Formula, System, Method, Remark, Overall reaction energy per removed atom [eV]
"fluorinated α-Al2O3(0001), with 10.2 F per nm²", "reaction Al* + 3 F* + 2 pyridine(g) → Al vacancy + AlF3(py)2(g) (py = pyridine) at a top Al atom (originally bonded to 3 F and 3 O), in a rebuilt form of the surface, 1.37 nm² cell", ωB97M-V//r2SCAN+rVV10, "not checked against measurements; the starting site has a lower form; the surface has many rebuilt forms, and lower ones may exist", 1.81
α-AlF3 (11-20) surface, "reaction Al* + 3 F* + Hacac(g) → Al vacancy + AlF2(acac)(g) + HF(g) at a top Al atom (originally bonded to 5 F), cell area 1.39 nm²", ωB97M-V//r2SCAN+rVV10, r2SCAN+rVV10 missed its lab check on which materials etch, 2.84